| Formula | Space group | Case | Method | Remark | Result |
|---|---|---|---|---|---|
| InB4PSb3As | P1 | - | optB86b-vdW | - | directionally averaged hole effective mass (harmonic mean) 0.216 mₑ |
| MnPtNi4 | Cmmm | +1.5% axial strain along [100] at fixed cross-section | DFT (PBEsol) | without LO-TO splitting | top zone-centre optical mode 262 cm-1 |
| Mg6NiPtPd4 | I4/mmm | +0.8% uniaxial deformation along [001] | MACE-MPA-0 (machine-learned potential) | doubtful: it relaxed to a cell whose proportions differ from the given one's by over 8% | frequency of the lowest Γ-point optical mode (negative values denote imaginary frequencies) 73.54 cm-1 |
| RbKAu2SeS | Amm2 | +1% isotropic strain within the (001) plane | DFT (r2SCAN) | - | total energy per atom referenced to zero strain 0.516 meV per atom; average in-plane stress (σxx + σyy)/2 (tensile > 0) 0.268 GPa |